First-principles data

When Ti3RePt2 (P4/mmm) is calculated with hybrid DFT (HSE06) (remark: without LO-TO splitting), the highest zone-center phonon is 319 cm⁻¹.

We ran rVV10 on Ti3Se2S4 (C2/m) (remark: without LO-TO splitting) and found that its highest zone-center phonon is 337 cm⁻¹.

We ran DFT (r2SCAN) on ordered Hf0.5Zr0.5O2 (Pc) (+1% biaxial strain in the (001) plane, other dimensions held) (remark: without LO-TO splitting) and found that its highest zone-center phonon is 718 cm⁻¹.

When ScTiPt4Al2 (P4/mmm) is calculated with hybrid DFT (HSE06) (remark: without LO-TO splitting), the highest zone-center phonon is 308 cm⁻¹.

We ran DFT (r2SCAN) on MoN2 (P-6m2) (-1% biaxial strain in the (0001) plane) (remark: without LO-TO splitting) and found that its highest zone-center phonon is 1097 cm⁻¹.

When ordered Sn0.125Ge0.25Si0.625 (Pmm2) (-3.6% biaxial strain in the (100) plane) is calculated with GFN1-xTB (tight binding) (remark: without LO-TO splitting), the highest zone-center phonon is 506 cm⁻¹.

When dolomite-type SrMgC2O6 is calculated with DFT (PBEsol) (remark: without LO-TO splitting), the highest zone-center phonon is 1441 cm⁻¹.

When TiGe2 (I4/mmm) (on the lattice of WGe2) is calculated with DFT (r2SCAN) (remark: without LO-TO splitting), the highest zone-center phonon is 245 cm⁻¹.